Q: What does DFT-PBEsol give for the point defect V_N[0] (site 2 of 6) in AlGa2N3 (P3m1, trigonal) (48-atom cell)?
A: The average outward relaxation of the first-neighbor shell around the defect is -0.025 angstrom and the maximum host-atom displacement is 0.088 angstrom.

Q: What does DFT-PBEsol give for the point defect Si_C[0] in Si2CGe (P-4m2, tetragonal) (32-atom cell)?
A: The average outward relaxation of the first-neighbor shell around the defect is 0.343 angstrom and the maximum host-atom displacement is 0.344 angstrom.

Q: What does r²SCAN+D3(BJ) give for a neutral Sn vacancy in NbSnSe4 (P-3m1) (24-atom cell)?
A: The average outward relaxation of the first-neighbor shell around the defect is -0.029 angstrom and the maximum host-atom displacement is 0.032 angstrom.

Q: What does DFT-PBEsol give for the point defect V_Ge[0] (site 5 of 5) in Ge5Si7 (Cm, monoclinic) (36-atom cell)?
A: The average outward relaxation of the first-neighbor shell around the defect is -0.607 angstrom and the maximum host-atom displacement is 2.043 angstrom.

Task: estimate the DFT-PBE result for the point defect V_N[0] (next to 6 Mo) in Mo3WN4 (P-3m1, trigonal) (32-atom cell).
Answer: average outward relaxation of the first-neighbor shell around the defect -0.007 angstrom and maximum host-atom displacement 0.074 angstrom

Q: What does DFT-r2SCAN give for a neutral Ta-on-Al antisite (next to 4 Al, 4 Ta and 4 Ti) in TiTaAl2 (C2/m) (36-atom cell)?
A: The average outward relaxation of the first-neighbor shell around the defect is -0.005 angstrom and the maximum host-atom displacement is 0.063 angstrom.

Q: What does DFT-PBEsol give for the point defect V_Ba[0] in Nb2PbBaO6 (P4/mmm, tetragonal) (40-atom cell)?
A: The average outward relaxation of the first-neighbor shell around the defect is 0.047 angstrom and the maximum host-atom displacement is 0.274 angstrom.

Task: estimate the DFT-r2SCAN result for the point defect V_Hf[0] in ZrHfCN (R3m, rhombohedral) (28-atom cell).
Answer: average outward relaxation of the first-neighbor shell around the defect 0.145 angstrom and maximum host-atom displacement 0.165 angstrom

Task: estimate the DFT-PBEsol result for the point defect Cd_Mn[0] in MnCdSSe (R3m, rhombohedral) (32-atom cell).
Answer: average outward relaxation of the first-neighbor shell around the defect 0.092 angstrom and maximum host-atom displacement 0.095 angstrom

Q: What does DFT-PBE give for the point defect V_Zn[0] in ZnCdO2 (Pmm2, orthorhombic) (under +1% of biaxial strain in the (100) plane (on the ordered crystal's own axes), 32-atom cell)?
A: The average outward relaxation of the first-neighbor shell around the defect is 0.442 angstrom and the maximum host-atom displacement is 0.480 angstrom.

Q: What does DFT-r2SCAN give for the point defect V_O[0] in ZnMgO2 (R-3m, rhombohedral) (28-atom cell)?
A: The average outward relaxation of the first-neighbor shell around the defect is -0.070 angstrom and the maximum host-atom displacement is 0.243 angstrom.

Task: estimate the DFT-r2SCAN result for the point defect V_Si[0] (9-fold site) in ReHfSi (P31m, trigonal) (27-atom cell).
Answer: average outward relaxation of the first-neighbor shell around the defect -0.003 angstrom and maximum host-atom displacement 0.047 angstrom

Task: estimate the PBE+D3(BJ) result for the point defect V_Hf[0] (next to 6 Te) in Hf2SeTe3 (P3m1, trigonal) (24-atom cell).
Answer: average outward relaxation of the first-neighbor shell around the defect -0.127 angstrom and maximum host-atom displacement 0.154 angstrom

Task: estimate the PBE+D3(BJ) result for the point defect V_Hf[0] (next to 6 Se) in Hf2Se3Te (P21/m, monoclinic) (24-atom cell).
Answer: average outward relaxation of the first-neighbor shell around the defect -0.280 angstrom and maximum host-atom displacement 1.858 angstrom

Q: What does DFT-PBEsol give for the point defect V_Co[0] (12-fold site) in Al5Co2 (P63/mmc, hexagonal) (28-atom cell)?
A: The average outward relaxation of the first-neighbor shell around the defect is 0.011 angstrom and the maximum host-atom displacement is 0.089 angstrom.

Q: What does DFT-PBEsol give for the point defect Co_Cu[0] (site 1 of 2) in Cu2AgCo (Pmm2, orthorhombic) (32-atom cell)?
A: The average outward relaxation of the first-neighbor shell around the defect is -0.017 angstrom and the maximum host-atom displacement is 0.075 angstrom.

Q: What does DFT-PBEsol give for the point defect V_N[0] (site 2 of 5) in Ga6N5As (P3m1, trigonal) (36-atom cell)?
A: The average outward relaxation of the first-neighbor shell around the defect is -0.225 angstrom and the maximum host-atom displacement is 0.996 angstrom.

Q: What does rev-vdW-DF2 give for the point defect V_W[0] in WTaSe4 (P-6m2, hexagonal) (24-atom cell)?
A: The average outward relaxation of the first-neighbor shell around the defect is 0.016 angstrom and the maximum host-atom displacement is 0.071 angstrom.

Task: estimate the DFT-r2SCAN result for the point defect Si_Sn[0] in GeSiCSn (P63mc, hexagonal) (32-atom cell).
Answer: average outward relaxation of the first-neighbor shell around the defect -0.208 angstrom and maximum host-atom displacement 0.209 angstrom

Q: What does DFT-PBEsol give for the point defect V_Bi[0] (4-fold site) in Bi2NiPdY2 (R3m, rhombohedral) (24-atom cell)?
A: The average outward relaxation of the first-neighbor shell around the defect is 0.074 angstrom and the maximum host-atom displacement is 0.158 angstrom.

Q: What does DFT-PBEsol give for a neutral Au-on-Zr antisite in A15 Zr3Au (Pm-3n) (32-atom cell)?
A: The average outward relaxation of the first-neighbor shell around the defect is -0.014 angstrom and the maximum host-atom displacement is 0.051 angstrom.

Task: estimate the DFT-PBEsol result for a neutral Cl vacancy in K2ClBr (R-3m) (28-atom cell).
Answer: average outward relaxation of the first-neighbor shell around the defect 0.049 angstrom and maximum host-atom displacement 0.052 angstrom

Task: estimate the DFT-PBE result for the point defect V_Mo[0] in IrMo3O8 (R-3, rhombohedral) (24-atom cell).
Answer: average outward relaxation of the first-neighbor shell around the defect 0.323 angstrom and maximum host-atom displacement 0.360 angstrom

Q: What does DFT-PBEsol give for a neutral Zr vacancy in Zr2N2S (P63/mmc) (40-atom cell)?
A: The average outward relaxation of the first-neighbor shell around the defect is 0.136 angstrom and the maximum host-atom displacement is 0.148 angstrom.